r²SCAN+SOC predicts that rhombohedral KTlCl2 (space group R3m) (remark: doubtful) has an electron effective mass m* of 3.62 m_e.

MVS gives LiSrBi (space group P4/nmm) (remark: doubtful) an electron effective mass m* of 0.53 m_e.

r²SCAN gives monoclinic GeSiO4 (space group Cc) an electron effective mass m* of 0.51 m_e.

LDA predicts that cubic KSrRhH6 (space group F-43m) has an electron effective mass m* of 0.58 m_e.

LDA predicts that CaBi2O4 (space group R-3m) has an electron effective mass m* of 1.97 m_e.

LDA predicts that orthorhombic BeZnS2 (space group Pna21) has an electron effective mass m* of 0.28 m_e.

HSE gives CsLiCdTe2 (space group I-4m2) an electron effective mass m* of 0.20 m_e.

HSE predicts that monoclinic CZGeS (Cu2ZnGeS4) (space group C2) has an electron effective mass m* of 0.22 m_e.

MGGAC gives monoclinic BaSrPd2Te2 (space group Pc) (remark: doubtful) an electron effective mass m* of 0.85 m_e.

HSE gives tetragonal CdZnSi2As4 (space group I-4) an electron effective mass m* of 0.10 m_e.

r²SCAN gives rhombohedral Lu4ZrTi3O14 (space group R-3m) an electron effective mass m* of 0.98 m_e.

rVV10 gives a two-dimensional structure of monoclinic HfZrS2Se2 (space group C2/m) (3 monolayers) an electron effective mass m* of 0.46 m_e.

GGA-PBEsol gives triclinic BaAu2SnSe3S (space group P1) (remark: doubtful) an electron effective mass m* of 0.47 m_e.

r²SCAN gives trigonal BaSr4Ta4O15 (space group P3m1) an electron effective mass m* of 0.86 m_e.

r²SCAN predicts that FrSnAs (space group P63mc) has an electron effective mass m* of 0.32 m_e.

LDA gives a sheet of SnSSe (space group P63mc) (1 layer) an electron effective mass m* of 0.33 m_e.

BLYP gives In3GaSe4Te4 (space group P1) an electron effective mass m* of 0.20 m_e.

r²SCAN gives orthorhombic Ga5As3Se3 (space group Pmm2) an electron effective mass m* of 0.11 m_e.

SCAN+rVV10 predicts that rhombohedral RuTlF6 (space group R-3m) has an electron effective mass m* of 2.99 m_e.

MS-B86bl gives cubic Cs3CoH6 (space group Fm-3m) an electron effective mass m* of 0.61 m_e.

LDA gives a two-dimensional structure of monoclinic RhTeBr (space group C2/m) (3 monolayers) an electron effective mass m* of 0.31 m_e.

GGA-PBEsol gives tetragonal Sr3BeN2O (space group P4/mmm) an electron effective mass m* of 0.29 m_e.

GGA-PBEsol gives trigonal Hf2CN4 (space group P-3m1) an electron effective mass m* of 1.06 m_e.

BLYP+U gives tetragonal LuBiO4 (space group I41/a) an electron effective mass m* of 0.27 m_e.